DFT results

compound	space group	system	theory	remark	result
monoclinic HfO2	P21/c	Br-on-O substitution, charge +3, on the O site with 3 Hf at 2.04 to 2.14 Å, atom: Hf with 6 O at 1.99 to 2.30 Å and 1 Br at 2.55 Å, 2.4 Å from the defect	HSE06 ΔSCF on r²SCAN geometries	such values missed their lab check, which had only other elements; the frozen core may make Hf's shifts 10 to 20% too large	core-level Hf 4f binding-energy shift (relative to the perfect crystal) 0.84 eV
wurtzite Al0.83Sc0.17N with Gd on 8.33% of the cation sites	-	stress-free, one quasi-random Al36Sc8Gd4N48 cell, uniform polarization reversal through the layered hexagonal structure	LDA	-	spontaneous polarization (half the charge switched along c) 115.6 μC/cm²
atomic H adsorbed on hydroxylated α-Al2O3(1-102), with 4.1 terminal OH and 4.1 bridging OH per nm²	-	coverage 0.82 per nm²	r²SCAN+rVV10	-	net Bader charge on the adsorbate 0.61 e; vacuum level shift on adsorption 0.37 eV; magnitude of the adsorbate's Hirshfeld spin moment 0.03 μB
As in place of one Si atom 5.0 Å below the Ni/Si-terminated NiSi(010) surface	-	axes b < a < c	rev-vdW-DF2	-	height of As above the clean surface's top atoms -4.95 Å; displacement of As from the lattice site 0.04 Å; distance from As to the nearest Ni 2.31 Å; distance from As to the nearest Si 2.74 Å; Bader charge of As -0.05 e; largest displacement of a host atom 0.09 Å
SiOCH, modeled as methylated amorphous SiO2 with 2.8 Si-CH3 and 1.4 OH per nm²	-	reaction C-H* + RuO4 → C-(RuO4·H)* at a full inhibitor layer of (dimethylamino)dimethyl(octyl)silane (bound by SiMe2(nOct)(NMe2) + H* → SiC10H23* + C2H7N; 0.7 per nm²), 1.45 nm² cell, gas at 10 Pa	transition-state theory on rev-vdW-DF2//r²SCAN+rVV10	not checked against measurements; an unconfirmed saddle; one patch of a glass that a learned potential made; the slab may have a lower form; with estimated vibrations	log10 of the rate constant of the reaction from the adsorbed state in s⁻¹ (250 °C) 1.7
beta-Si3N4	-	O-Ge pair (O(i)–Ge(Si)), charge -1, spin 1/2, about C1 symmetry, nucleus: O with 1 Si at 1.76 Å, part of the defect and with the most spin	DD-PBE0 on HSE06 geometries	this charge is never the stable one	isotropic ¹⁷O hyperfine coupling a -42.2 MHz; axial ¹⁷O hyperfine coupling b (A∥ = a + 2b) -120 MHz; quadrupole coupling eQVzz/h of ¹⁷O -12.1 MHz; net spin on the atom (in its Voronoi cell) 0.753 electrons
pristine Ru(0001)	-	O atom (bonded to 3 Ru of the surface) of reacted N2O (split into N2 (on Ru) and O (on Ru)), coverage 0.99 per nm²	r²SCAN ΔSCF on r²SCAN+rVV10 geometries	other products may be lower	core-level O 1s binding energy (from the Fermi level, calibrated to one measured line) 530.34 eV
amorphous InGaZnO4 of low density (5.53 g/cm³)	-	O atom (neighbours Zn at 1.87 Å (which has 4 O), In at 2.03 Å (4 O), In at 2.09 Å (4 O); 2.02 Å from the defect) at an O vacancy holding one H (charge 0; as H on metal; the missing O was bonded to 3 In and 1 Zn; nearest metals In at 1.8 Å, Zn at 2.2 Å, In at 2.5 Å, In at 2.7 Å and In at 2.8 Å)	LAK on r²SCAN geometries	a learned potential made the glass; it may ionize in a larger cell; this form is never the stable one in HSE06	net s spin on the atom (in its PAW sphere) 0.004 electrons; net p spin on the atom (in its PAW sphere) 0.053 electrons
otherwise hydrogen-covered silicon (110) face	-	band of the Si-H stretch of SiH bonded to Ge and two Si (one mode per cell) at the reacting site after the step Si2H6(g) → Si2H5* + H* (at two bonded surface atoms (bare Ge and bare Ge)), 1.3 nm² cell	GGA-PBEsol	not checked against measurements; the product may have lower forms; rough, from few k-points	infrared intensity (per cell, summed over both in-plane directions) 55 km/mol
a 3-atom Mo cluster on bare MgO(100)	-	lowest flat-lying form	r²SCAN+rVV10	-	shortest Mo-Mo distance within the cluster 2.21 Å; shortest distance to a surface O atom 2.16 Å; net Bader charge on the cluster -0.14 e; net Hirshfeld spin moment on the cluster 1.6 μB; adhesion energy against the free cluster frozen in this shape (positive if bound) 3.02 eV
B-Ta2O5	-	Ar at an interstitial site	r²SCAN	the guest may have taken a host atom's site	Bader charge of the Ar atom (defect charge +3) 0.01 e
antipolar orthorhombic (Pbca) Hf0.5Zr0.5O2 with Co on 6.25% of the cation sites and compensating vacancies on 3.12% of the O sites	-	stress-free, one quasi-random Hf15Zr15Co2O62 cell	LDA	not checked against measurements	shortest edge of the pseudocubic cell 4.955 Å; middle edge of the pseudocubic cell 5.031 Å; longest edge of the pseudocubic cell 5.179 Å
bare Cu(111) surface	-	reaction Mo(NtBu)2(NMe2)2 → Mo(NtBu)(NMe2)2* + NtBu* (Mo(NtBu)2(NMe2)2 = bis(tert-butylimido)bis(dimethylamido)molybdenum), 1.48 nm² cell, gas at 10 Pa	transition-state theory on optB88-vdW//r²SCAN+rVV10	r2SCAN+rVV10 missed its lab check on sticking probabilities; the product can fall back, so it assumes a further step that takes 1 s; with estimated vibrations	log10 of the net rate per site in s⁻¹, ignoring competing reactions (150 °C) -1.8; log10 of the net rate per site in s⁻¹, ignoring competing reactions (250 °C) -2.5; log10 of the net rate per site in s⁻¹, ignoring competing reactions (350 °C) -4.0; log10 of the net rate per site in s⁻¹, ignoring competing reactions (450 °C) -5.7
beta-ZrF4 (100)	-	ligand transfer F* + HCl → Cl* + HF, which hands Cl to a top Zr atom (originally bonded to 6 F), 1.54 nm² cell	HSE06-D3(BJ)//r²SCAN+rVV10	not checked against measurements	adsorption energy before reaction (negative if bound) -0.56 eV; reaction energy (from the separated reactants to the separated products) 0.18 eV; reaction energy (from the separated reactants to the adsorbed products, before desorption) -0.20 eV; desorption energy of the gaseous product 0.38 eV
gas-phase reaction PH2(iPr) → PH + C3H8	-	-	ωB97M-V//PBE0-D3(BJ)	not checked against measurements	reaction enthalpy at 298 K 202.3 kJ/mol; Gibbs energy of reaction at 298 K and 1 bar 160 kJ/mol; Gibbs energy of reaction at 500 K and 1 bar 132 kJ/mol; Gibbs energy of reaction at 700 K and 1 bar 104 kJ/mol